First-principles data

K2CuZnSb2 (P-6m2), (11-21) slab; r2SCAN+rVV10; specific surface energy: 0.56 J m⁻²
Cu2ZnGaSi2P3S3 (P3_1), (10-11) slab; r2SCAN+rVV10; specific surface energy: 1.10 J m⁻²
Mg6SnO3 (P-3m1), (0001) slab; DFT-r2SCAN; specific surface energy: 0.42 J m⁻²
Gd2Mn2Ni5Cu3 (Cmcm), (1 0 0) slab; DFT-r2SCAN; specific surface energy: 1.83 J m⁻²
CoSbSe (P213), (110) surface, no spin; DFT-r2SCAN; specific surface energy: 1.22 J m⁻²
gamma-Bi2Sn2O7, (1 1 1) slab; DFT-r2SCAN (remark: may be polar); specific surface energy: 1.31 J m⁻²
SnGeSi2 (I-42d), (105) surface; DFT-r2SCAN (remark: may be polar); specific surface energy: 1.20 J m⁻²
Cr2TiO5 (C2/c), (1 0 0) slab; r2SCAN+U; specific surface energy: 1.49 J m⁻²
ilmenite LiNbO3, (0001) slab; DFT-r2SCAN; specific surface energy: 0.33 J m⁻²
orthorhombic ZnAs, (0 0 1) slab; r2SCAN+rVV10; specific surface energy: 0.71 J m⁻²
Pt3Al4Si4 (Ibam), (150) surface; DFT-r2SCAN; specific surface energy: 1.05 J m⁻²
Mg3W2Mo3N10 (P6_3/mmc), (0001) slab; DFT-r2SCAN; specific surface energy: 2.64 J m⁻²
Nd3GeS2 (Immm), (0 1 0) slab; DFT-r2SCAN; specific surface energy: 0.71 J m⁻²
La13Bi11O24Se12 (Amm2), (1 0 0) slab; DFT-r2SCAN; specific surface energy: 0.95 J m⁻²
ScZr3N3 (Cm), (2 0 1) slab; DFT-PBEsol; specific surface energy: 2.16 J m⁻²
Nb8InSb (P4/mmm), (0 0 1) slab; DFT-r2SCAN; specific surface energy: 1.11 J m⁻²